DFT results

Task: estimate the DD-PBE0 result for amorphous Ga2O3 with one O atom replaced by F (E_F at the conduction band edge, referenced to half the total energies of F2 and O2) (remark: a learned potential made the glass; not checked against measurements).
Answer: formation energy standard deviation among defect sites, charge +1 0.40 eV and formation energy standard deviation among defect sites, charge -1 0.35 eV

Q: What does rev-vdW-DF2 with HSE06 band edges give for N on As's site in In3AlAs4 [P-43m] (an ordered alloy, with the pure elements as reservoirs) (remark: not checked against measurements)?
A: The defect formation energy E^f for a mid-gap Fermi level is 0.64 eV and the equilibrium charge state for a mid-gap Fermi level is 0.00 e.

Q: What does r2SCAN+rVV10 give for polar orthorhombic (space group No. 29) Hf0.5Zr0.5O2 co-substituted with La (6.25% of cation sites) and Ge (3.12% of cation sites) plus compensating O-site vacancies (1.56% of O sites) (relaxed lattice parameters and positions (zero stress), one Zr15Hf14La2GeO63 SQS, no configurational averaging)?
A: The Q_Bader(La), mean is 2.15 e, the Q_Bader(Hf), mean is 2.72 e, the Q_Bader(Zr), mean is 2.69 e, the Q_Bader(Ge), mean is 2.45 e and the Q_Bader(O), mean is -1.35 e.

Q: What does LDA on r2SCAN+rVV10 geometries give for a free-standing (100) film of 3 cation layers cut from cubic (fluorite, Fm-3m) CeO2 (bare) (remark: not checked against measurements)?
A: The specific surface energy (mean of both faces) is 1.84 J m⁻², the energy relative to the bulk cubic (fluorite, Fm-3m) phase is 1125.7 meV per cation and the absolute electrostatic potential energy difference between the vacuum regions on either side of the slab is 0.00 eV.

Q: What does ωB97M(2) with measured sublimation enthalpies give for MoO2Br2(g) + 3 CH3CH2OH(g) → Mo(s) + 3 CH3CHO(g) + 2 HBr(g) + 2 H2O(g) (remark: the same calculation in ωB97M-V missed its lab check)?
A: The 298 K reaction enthalpy is 2.22 eV.

Task: estimate the ωB97M-V//ωB97X-D3(BJ) result for gaseous In(allyl)Me⁻ (anion of: (allyl)(methyl)indium) (remark: a structure keeps a stray imaginary mode).
Answer: multiplicity of the most stable spin state 1

Q: What does ωB97M-V//r2SCAN+rVV10 give for EtCOOH adsorbed on bare monoclinic WO3(001) (intact molecule, surface coverage 0.92 nm^-2)?
A: The E_ad (negative values indicate attraction to the surface) is -1.47 eV.

Q: What does ωB97M-V//ωB97X-D3(BJ) give for cleavage of free NbOBr3⁺ into NbBr3 and O with the charge retained on the O fragment (remark: not checked against measurements)?
A: The dissociation energy at 0 K is 10.37 eV.

Task: estimate the PBEsol + a Boltzmann size-effect model result for Cu2HfIn [Fm-3m, no. 225] (monocrystalline, zero surface specularity, mean over crystallographic orientations) (remark: not checked against measurements; its bulk resistivity comes from a calculation that missed its lab check).
Answer: 295 K resistivity of a square nanowire, 5 nm × 5 nm cross-section 37.2 μΩ cm, 295 K resistivity of a square nanowire, 10 nm × 10 nm cross-section 24.6 μΩ cm, 295 K resistivity of a square nanowire, 20 nm × 20 nm cross-section 18.4 μΩ cm and 295 K resistivity of a square nanowire, 50 nm × 50 nm cross-section 14.8 μΩ cm

Q: What does r2SCAN ΔSCF give for an In atom (with a share of the trapped electrons; neighbours O at 2.16, 2.17, 2.23 and 2.28 Å; nearest metal In at 2.88 Å; 1.66 Å from the defect) at an O vacancy (charge 0; the missing O was bonded to 3 In; nearest metals In at 1.7 Å, In at 1.8 Å, In at 2.2 Å, In at 3.2 Å and Ga at 3.6 Å) in a-InGaZnO (In:Ga:Zn = 3:1:1) (remark: not checked against measurements; a learned potential made the glass)?
A: The In 3d BE shift vs. mean In BE of the defect-free film is -0.31 eV.

Task: estimate the optB88-vdW on rev-vdW-DF2 geometries result for an ordered monolayer of the alkyne C8H6 (R-C≡CH → RCC* + ½ H2, R = phenyl) on pristine (110) facet of W (4.72 molecules/nm², 2 per cell) (remark: not checked against measurements; noisy by about 0.05 eV).
Answer: WF of the uncoated surface 5.05 eV

Task: estimate the ωB97M-V//ωB97X-D3(BJ) result for the reactant complex of the gas-phase ligand exchange Ir(C2H4)2Cp + Al(CH3)3 → Ir(C2H4)2(CH3) + Al(CH3)2Cp (calculated as a singlet) (remark: not checked against measurements).
Answer: relative enthalpy ΔH at 298 K (isolated reactants taken as zero) -55.3 kJ mol⁻¹

Q: What does r2SCAN with a full core hole give for an O atom (of a hydroxyl; neighbours Ga at 2.02 Å (which has 5 O), In at 2.06 Å (5 O); H at 0.981 Å; 0.98 Å from the defect) at interstitial H (charge +1; as a hydroxyl; nearest metals Ga at 2.5 Å, Ga at 2.6 Å, Zn at 2.6 Å, In at 2.7 Å and Ga at 2.9 Å) in amorphous InGaZnO4 with a low mass density of 5.24 g cm⁻³ (remark: such values missed their lab check; a learned potential made the glass)?
A: The O K-edge absorption onset shift relative to the same atom without the defect is 2.02 eV and the O K-edge absorption centroid shift relative to the same atom without the defect is 1.06 eV.

Q: What does transition-state theory on ωB97M-V//r2SCAN+rVV10 give for the reaction BCl3(g) + H* → BCl2* + HCl(g) (exchange with a surface group; the two bonds swap partners) at a surface Si atom on H-terminated Si(110) (lateral cell area of 1.25 nm²) (remark: not checked against measurements)?
A: The log10 of the surface reaction rate constant in s⁻¹, starting from the adsorbed state, at 800 °C is 2.0.

Q: What does RPBE give for thorium impurity at the CSL Σ9 (114)[1-10] symmetric tilt boundary in fcc iridium (areal solute density 1/1.25 nm⁻²) (remark: only its sign in r2SCAN was checked against measurements; the parted cell's thin grains changed as it relaxed)?
A: The solute-induced change in the work of separation per solute atom in the Rice-Wang model, solute staying where cleavage leaves it (negative = embrittling) is -0.91 eV.

Task: estimate the ωB97M-V//ωB97X-D3(BJ) result for the gas-phase dissociation ZnMe(NiPr2)⁻ → Zn(NiPr2) + CH3⁻ (remark: not checked against measurements; the ion is at best metastable).
Answer: dissociation energy at 0 K 2.82 eV